DFT results

[PBEsol] ScTiNi4Al2 (P-6m2): bulk modulus K = 147 GPa
[PET-OMat-S (machine-learned potential)] Ni2BC (Cc): bulk modulus K = 131 GPa
[PBEsol] Sr3NbN3 (Cmcm): bulk modulus K = 73 GPa
[N12] TaRuFeTl (F4̄3m, no. 216): bulk modulus K = 215 GPa
[PBEsol] Ni₃Mn₃Ga₂ (Pmmm, no. 47), keeping the Ni₃Zn₃Ga₂ lattice: bulk modulus K = 136 GPa
[PBEsol] KTlBiH (P3m1, no. 156), keeping the KInBiH lattice: bulk modulus K = 20 GPa
[SevenNet-0 (machine-learned potential)] SrFeRuO₆ (P3̄1m, no. 162): bulk modulus K = 57 GPa
[MACE-MPA-0 (machine-learned potential)] Ti₄CrS₄ (I4/m, no. 87): bulk modulus K = 109 GPa
[SevenNet-l3i5 (machine-learned potential)] Cs₃KO₈ (C2, no. 5): bulk modulus K = 15 GPa
[r²SCAN] Pt3Pd4 (R3): bulk modulus K = 222 GPa
[rVV10] C6H6Br2N2O (P-1): bulk modulus K = 17 GPa
[PET-MAD-S 1.6+D3(BJ) (machine-learned potential)] K₂Na₂PoSe (P4/nmm, no. 129): bulk modulus K = 20 GPa
[MACE-MPA-0 (machine-learned potential)] Ti2MoPt (P4/mmm): bulk modulus K = 176 GPa
[SevenNet-0 (machine-learned potential)] Fe₃Pd₃Co₂ (Pmmm, no. 47) (remark: doubtful: it relaxed to a cell whose proportions differ from the given one's by over 8%): bulk modulus K = 121 GPa
[PBEsol] TaV₂Ni₆Mg₃ (Cmmm, no. 65): bulk modulus K = 136 GPa
[PET-OMat-S (machine-learned potential)] Fe₂Pb (P3̄m1, no. 164): bulk modulus K = 95 GPa
[PBEsol] MnPbSb2O8 (Cmmm), on the lattice of MnSnSb2O8 (remark: doubtful): bulk modulus K = 169 GPa
[MACE-MPA-0 (machine-learned potential)] BaCaCo2Si2 (P4mm) (remark: doubtful: it relaxed to a cell whose proportions differ from the given one's by over 8%): bulk modulus K = 37 GPa
[PET-OMat-S (machine-learned potential)] Ti₄PtAl₅ (P4/mmm, no. 123): bulk modulus K = 118 GPa
[PET-MAD-S 1.6 (machine-learned potential)] ZnCd4Se2Te3 (Cm): bulk modulus K = 42 GPa
[PBEsol] Sc4AsTe4 (C2/m): bulk modulus K = 54 GPa
[PBEsol] HfSiTe (P4/nmm), on the lattice of HfSiSe: bulk modulus K = 180 GPa
[PBEsol] TiFeNiZn (F4̄3m, no. 216): bulk modulus K = 193 GPa
[MACE-MPA-0 (machine-learned potential)] NbMoCu₂Al₄ (C222, no. 21): bulk modulus K = 147 GPa